First-principles data

| compound | space group | functional | result |
|---|---|---|---|
| intermetallic HfCrIn$_{5}$ | P4/mmm | r²SCAN | elastic constant (C11) 109 GPa; elastic constant (C12) 31.7 GPa; elastic constant (C13) 64.9 GPa; elastic constant (C33) 95.6 GPa; elastic constant (C44) 34.7 GPa; elastic constant (C66) 25.9 GPa |
| monoclinic InNbO$_{4}$ | - | r²SCAN | elastic constant (C44) 69.9 GPa; elastic constant (C55) 92.9 GPa; elastic constant (C66) 59.7 GPa; elastic constant (C15) 0.8 GPa; elastic constant (C25) -9.6 GPa; elastic constant (C35) 19.3 GPa |
| LiNbO3-type ZnTiO$_{3}$ | R3c | r²SCAN | elastic constant (C11) 341 GPa; elastic constant (C12) 171 GPa; elastic constant (C13) 122 GPa; elastic constant (C33) 270 GPa; elastic constant (C44) 68.9 GPa; elastic constant (C14) 11.9 GPa |
| AgNO$_{2}$ | C2 | r2SCAN+rVV10 | elastic constant (C46) 7.1 GPa |